Simulation summary

According to r²SCAN with HSE06 band edges, Hᵢ in WY₂O₆ (No. 19) (at the chemical potential limit most favorable to the defect) has a formation energy for EF in the middle of the band gap of -0.01 eV. According to r²SCAN with HSE06 band edges, interstitial O in Mg2GeO4 (Fd-3m) (in the growth that favours it most) (remark: further charges may be stable) has a formation energy for EF in the middle of the band gap of 3.99 eV.